Simulation summary

Within LAK, tetragonal FeSe (remark: in its own antiferromagnetic order) is found to have a net spin moment of 0.00 Bohr magnetons per atom.